crystal, case, method, remark, C_Q(¹⁷O) [MHz]
InGaZnO4 in the amorphous phase, "O atom (bonded to 1 In and 2 Ga; 3.23 Å from the defect) at an O vacancy holding one H (charge +1; as H on metal; the missing O was bonded to 2 In and 1 Zn; nearest metals In at 2.0 Å, In at 2.2 Å, Zn at 2.6 Å, Ga at 3.4 Å and Ga at 3.6 Å)", HSE06 on r2SCAN geometries, such values missed their lab check; a learned potential made the glass; includes a lasting rearrangement of the glass, 5.63